| Compound | Space group | System | Method | Remark | ²⁹Si HFC Axx (principal value of smallest magnitude) [MHz] | Intermediate-magnitude principal value of the ²⁹Si hyperfine tensor [MHz] | ²⁹Si A-tensor eigenvalue of greatest magnitude [MHz] |
|---|---|---|---|---|---|---|---|
| silicon-I | - | substitutional tin dopant paired with the fluorine interstitial, charge 0, spin 1/2, about Cs symmetry, nucleus: Si with 4 Si at 2.36 Å, 4.45 Å from the atom with the most spin, mean of 3 alike | DFT-HSE06 | this charge is never the stable one; probably depends on the cell's size; the isotropic part lacks core polarization | -29.9 | -30.4 | -30.8 |
| 4H-silicon carbide | P6₃mc | silicon on the carbon site paired with the hydrogen interstitial, 4H polytype, charge 0, spin 1/2, on the hexagonal site of C, about Cs symmetry, nucleus: Si with 1 H at 1.66 Å and 4 Si at 2.15 to 2.19 Å, part of the defect, 1.66 Å from the atom with the most spin | DFT-HSE06 | this charge is never the stable one; the isotropic part lacks core polarization | -18.1 | -23.4 | -53.6 |